crystal, functional, free energy of segregation to grain boundaries [eV], segregation energy at the deepest site [eV], volume added per dissolved atom [Å³]
Zn in Cu at 650 K, r2SCAN meta-GGA, -0.135, -0.183, 1.91
Al(Sr) alloy at 400 K, r2SCAN meta-GGA, -1.80, -2.55, 25.8
Cl in Cu at 650 K, r2SCAN meta-GGA, -1.07, -1.34, 8.57
Ge in Cu at 600 K, r2SCAN meta-GGA, -0.389, -0.565, 3.68
Cu(La) alloy at 600 K, r2SCAN meta-GGA, -1.91, -2.42, 22.4
Al(Cu) alloy at 700 K, r2SCAN meta-GGA, -0.311, -0.585, -5.44
Al(C) alloy at 700 K, r2SCAN meta-GGA, -0.475, -0.771, 6.55
Ni(Au) alloy at 500 K, r2SCAN meta-GGA, -0.606, -0.970, 7.64
Cu(Se) alloy at 400 K, r2SCAN meta-GGA, -0.884, -1.11, 7.65
Ni in Ag at 400 K, r2SCAN meta-GGA, -0.191, -0.306, -7.26